First-principles data

When B2O3 (No. 1) is calculated with r2SCAN+rVV10, the net magnetization is 0.0 μ_B/atom.
We ran r2SCAN on LiMgGaAlPbBi (No. 156) and found that its net magnetization is 0.0 μ_B/atom.
When Ta2NO7 (No. 12) is calculated with r2SCAN+rVV10, the net magnetization is 0.1 μ_B/atom.
When gallium sulfide (Ga3S4) (No. 1) is calculated with r2SCAN+rVV10, the net magnetization is 0.0 μ_B/atom.
We ran r2SCAN on copper gold germanide (Cu2AuGe) (No. 59) and found that its net magnetization is 0.0 μ_B/atom.
We ran r2SCAN+rVV10 on SnOS (No. 10) and found that its net magnetization is 0.0 μ_B/atom.
When Y3MgSn2 (P312) is calculated with r2SCAN, the net magnetization is 0.2 μ_B/atom.
When gallium tin oxide (Ga2Sn2O5) (No. 65) is calculated with r2SCAN+rVV10, the net magnetization is 0.0 μ_B/atom.
When yttrium manganese carbide (YMn4C4) (No. 87) is calculated with r2SCAN, the net magnetization is 0.2 μ_B/atom.
When Li4Mn(O2)3 (No. 161) is calculated with PBE0, the net magnetization is 0.0 μ_B/atom.
When TiO(CO3) (No. 19) is calculated with r2SCAN+rVV10, the net magnetization is 0.0 μ_B/atom.
When Ca2AsN3 (Cmc21) is calculated with r2SCAN, the net magnetization is 0.0 μ_B/atom.